DFT results

With transition-state theory on ωB97M-V//r2SCAN+rVV10, we obtain for the reaction OH* + OctSH → C8H17S* + H2O (OctSH = 1-octanethiol) on methylated amorphous SiO2 (a model of SiOCH), with 2.8 Si-CH3 and 1.4 OH per nm² (2.90 nm² cell, gas at 10 Pa) (remark: r2SCAN+rVV10 missed its lab check on sticking probabilities; one patch of a glass that a learned potential made; the slab may have a lower form) an Arrhenius Ea of the reaction from the adsorbed state at 250 °C of 1.61 eV, a base-10 logarithm of the unimolecular rate constant from the adsorbed state in s⁻¹ at 250 °C of -4.4, a log kb (base 10, backward reaction, s⁻¹) at 250 °C of 4.4 and a decadic logarithm of the reaction probability per incident molecule at 250 °C of -15.3.